First-principles data

1. I-42d CdGeAs2(110) on P-4m2 AlInP2(100) [zincblende (110)], fit 3: r²SCAN+rVV10 work of separation 0.95 J/m², minimum atom–atom separation across the interface 2.33 angstrom, potential energy step across the interfacial dipole layer -0.15 eV
2. hafnium carbide (100) on top of CaPdF6 (11-20): r²SCAN+rVV10 (remark: this method failed a lab check: work of separation) work of separation 2.80 J/m²
3. sodium tantalate (120)/osmium (0001) interface: r²SCAN+rVV10 (remark: this method failed a lab check: a work of adhesion's change between two substrates) work of separation 1.15 J/m², interfacial work of adhesion (bounded above by 2γ of the metal) 1.15 J/m², θc 133 deg
4. PdCoO2 (01-12) on top of SrBi2O4 (100): r²SCAN+rVV10 (remark: this method failed a lab check: work of separation) work of separation 0.74 J/m²
5. tellurium (10-10) on top of Ba2BiSbO6 (11-20): r²SCAN+rVV10 work of separation 0.38 J/m², closest atomic contact across the interface 2.42 angstrom, dipole potential step across the interface 0.29 eV
6. quartz-structured silica (0001)/molybdenum (110) interface: r²SCAN+rVV10 (remark: this method failed a lab check: a work of adhesion's change between two substrates) work of separation 0.31 J/m², interfacial work of adhesion (bounded above by 2γ of the metal) 0.31 J/m², θc 155 deg
7. R-3m Bi2GeTe4(0001) on Fm-3m BaS(100): r²SCAN+rVV10 work of separation 0.31 J/m², closest atomic contact across the interface 3.57 angstrom, dipole potential step across the interface 0.55 eV
8. titanium aluminide (101) on top of lanthanum disilicate (100): r²SCAN+rVV10 (remark: this method failed a lab check: work of separation) work of separation 0.71 J/m²